PBEsol at r2SCAN's lattice predicts that Cl at the Te position in cubic zinc telluride (charge state +1, C_3v symmetry) has an average distance between the defect Cl and its 3 neighbouring Zn atoms in a supercell of 64 lattice sites sampled at a single k-point of 2.584 angstrom.